Computed values

With DFT (PBEsol), we obtain for WGeSi in P4/mmm a ΔEf of -0.2 eV per atom.
With AM05, we obtain for alpha-silicon nitride in P31c (remark: doubtful: it includes the strain energy of another functional's geometry) a ΔEf of -1.3 eV per atom. When it is measured, the formation enthalpy is -828.9 kJ/mol (α).
With DFT (PBE), we obtain for calcite-type ScBO3 in R-3c a ΔEf of -3.0 eV per atom.
With PET-MAD-S 1.6+D3(BJ) (machine-learned potential), we obtain for bismuth tribromide in C2/m a ΔEf of -1.0 eV per atom. As measured, BiBr3 (P21/c) has a formation enthalpy of -276.1 kJ/mol, or -0.7154 eV/atom (298 K).
With DFT (PBEsol), we obtain for In5PAsSb3 in R3m a ΔEf of -0.1 eV per atom.
Calculations on PdAu2 in Cmcm with DFT-LDA (remark: doubtful: it includes the strain energy of another functional's geometry) yield a ΔEf of 0.0 eV per atom.
Calculations on In2Ga3AlP6 in Pm with optB88-vdW (remark: doubtful: it includes the strain energy of another functional's geometry) yield a ΔEf of -0.4 eV per atom.
With PBEsol+D3(BJ), we obtain for Hg3AsSe3SI in P63mc (remark: doubtful: it includes the strain energy of another functional's geometry) a ΔEf of -0.3 eV per atom.